First-principles data

Ru2B3 (P63/mmc) was studied in DFT (PBE), where its net spin moment equals 0.0 μB per atom.